The gallium vacancy (V$_{Ga}$) in hexagonal Ga$_2$S$_3$ (P6$_1$) (site at 0.01 0.33 0, multiplicity 6, Wyckoff letter a) was studied in r2SCAN with HSE06 band edges (remark: further charges may be stable), where its double donor level (+1/+2) above E$_v$ equals 0.59 eV, its double donor level (+1/+2) below E$_c$ equals 2.33 eV, its transition level (-1/+1) above E$_v$ equals 0.72 eV, its transition level (-1/+1) below E$_c$ equals 2.20 eV, its double acceptor level (-2/-1) above E$_v$ equals 1.78 eV and its double acceptor level (-2/-1) below E$_c$ equals 1.15 eV.

Within DFT (r2SCAN), the neutral germanium vacancy (V$_{Ge}$) in La$_3$Ge$_6$N$_{11}$ (P4bm) (Ge-rich chemical potential, lattice site 4c, frac. coords. [0.38, 0.88, 0.06]) is found to have an E$_f$ of 4.78 eV.

Within hybrid DFT (HSE06), Cl on O's site in La2O2(O2) (C2/m) (site 4i at 0.43 0 0.57) is found to have a transition level (-1/+1) above E$_v$ of 1.86 eV and a transition level (-1/+1) below E$_c$ of 3.42 eV.

The (001) surface of VNiGe (Pnma) (ending in V over Ge) was studied in DFT (r2SCAN), where its directionally averaged tensile surface stress equals 1.8 N/m.

Within DFT (r2SCAN), the (100) surface of YNi4Al8 (I4/mmm) (ending in Al over Al and 4 Ni and, on the other side, ending in YAl4 over Al) is found to have a mean specific surface energy of 1.59 J m-2 and a mean tensile surface stress averaged over in-plane directions of 2.5 N/m.

Within r2SCAN with HSE06 band edges, interstitial H in HgZnS2 (Pmn21) is found to have a donor level (0/+1) above E$_v$ of 1.48 eV and a donor level (0/+1) below E$_c$ of 0.01 eV.

A gallium antisite on the aluminum site (Ga$_{Al}$) in ordered Ga$_{0.5}$Al$_{0.5}$F$_3$ (R$\bar{3}$) (in the growth limit that most favours this defect) was studied in r2SCAN with HSE06 band edges, where its E$_{form}$ at the VBM (q = 0) equals 0.18 eV and its E$_{form}$ at the VBM (q = -2) equals 18.85 eV.

Co2 Ho1 In1(101) surface (Pmma, #51) (terminated by Co over In) was studied in DFT (r2SCAN), where its work function equals 4.19 eV.

A nitrogen–vacancy defect pair (N$_{O}$–V$_{In}$) in InGaZnO$_4$ (P2/m) (ordered alloy structure) was studied in hybrid DFT (HSE06), where its binding energy of the complex (N$_{O}^{×}$ + V$_{In}$′′′ -> (N$_{O}$-V$_{In}$)′′′, positive = bound) equals -0.19 eV.

Within DFT (r2SCAN), the (10-1) surface of GaSi3C3N (Pm) (ending in C over Si, from the bulk band edges) is found to have an E$_{vac}$ − E$_{VBM}$ of 6.72 eV.

Within DFT (r2SCAN), the (010) surface of AgPtAsS2 (Cmc21) (ending in Ag over S, from the bulk band edges) is found to have an E$_{vac}$ − E$_{VBM}$ of 4.47 eV.

Within hybrid DFT (HSE06), AuAsSe (P2$_1$/c) is found to have a calculated electronic band gap of a single layer of 1.37 eV.

The (10$\bar{1}$1) surface of NaErSe$_2$ (R$\bar{3}$m) (top layer half a plane of Na, then Se) was studied in DFT (r2SCAN), where its Na surface-atom displacement along the outward normal, referenced to the slab center equals -0.25 Å.

Within DFT (r2SCAN), the (111) surface of Cr2B (Fddd) (ending in Cr over 2 Cr) is found to have a surface formation energy of 3.33 J m-2.

Within DFT (r2SCAN), the (100) surface of MgB$_4$O$_7$ (Cmcm) (top layer O, then B, from the bulk band edges) is found to have a conduction band minimum below the vacuum level of 2.53 eV.

The (010) surface of thortveitite-type In$_2$Si$_2$O$_7$ (top layer In, then 2 O) was studied in DFT (r2SCAN), where its surface formation energy equals 1.44 J m-2.

The molybdenum vacancy (V$_{Mo}$) in 2H-MoSe$_2$ (P6$_3$/mmc) was studied in r2SCAN+rVV10 with HSE06 band edges (remark: The perfect crystal gains by a distortion that a defect or a carrier set off in another calculation, so it is probably unstable at 0 K, and these numbers are for the undistorted form), where its ZPL of the conduction-band-to-defect transition (initial charge state 0) equals 1.01 eV, its E$_{rel}$ (e⁻ capture at q = 0) equals 0.10 eV, its average phonon energy ⟨ħω⟩ for electron trapping at a defect of charge 0 equals 18 meV, its lower limit on the Huang–Rhys factor for electron capture by a center of charge 0 equals 5.7, its classical electron capture barrier for charge state 0 equals 2.04 eV and its peak emission energy E$_{em}$ for electron capture at charge 0 (if radiative) equals 0.91 eV.

Within r2SCAN+rVV10, GaAlTeS (P3m1) is found to have an E$_f$ of -0.64 eV atom⁻¹.

Within hybrid DFT (HSE06), the (100) surface of Mg2B24C (P-4n2) (ending in 2 B over 2 B and B, from the bulk band edges) is found to have an E$_{vac}$ − E$_{VBM}$ of 6.12 eV.

The (100) surface of Cu$_3$Si (Pm$\bar{3}$m) (top layer 2 Cu, then CuSi) was studied in DFT (r2SCAN), where its work function equals 4.63 eV.

Within RPA+ on r2SCAN's orbitals, diffusion of interstitial antimony in zinc-blende InP (q=+3) is found to have a migration barrier in all three dimensions of 0.77 eV.

A carbon atom occupying an oxygen lattice site (C$_{O}$) in SnHPO$_4$ (P2$_1$/c) (4e Wyckoff site, (x, y, z) = (0.49, 0.08, 0.77)) was studied in r2SCAN+rVV10 with HSE06 band edges (remark: further charges may be stable), where its ZPL of the conduction-band-to-defect transition (initial charge state -1) equals 2.53 eV, its E$_{rel}$ (e⁻ capture at q = -1) equals 1.18 eV, its average phonon energy ⟨ħω⟩ for electron trapping at a defect of charge -1 equals 76 meV, its classical electron capture barrier for charge state -1 equals 0.39 eV, its peak emission energy E$_{em}$ for electron capture at charge -1 (if radiative) equals 1.35 eV and its full width at half maximum of the emission band at 300 K for electron capture at charge -1 equals 0.74 eV.

A chlorine atom occupying an oxygen lattice site (Cl$_{O}$) in YVO$_4$ (I4$_1$/amd) (in the growth limit that most favours this defect) was studied in r2SCAN with HSE06 band edges (remark: further charges may be stable), where its E$_{form}$ at the VBM (q = +1) equals -1.18 eV and its E$_{form}$ at the VBM (q = 0) equals 2.06 eV.

An antimony atom occupying a tin lattice site (Sb$_{Sn}$) in Ba$_3$Sn$_2$ (P4$_3$2$_1$2) was studied in r2SCAN with HSE06 band edges (remark: further charges may be stable), where its donor level (0/+1) above E$_v$ equals 0.73 eV and its donor level (0/+1) below E$_c$ equals 0.02 eV.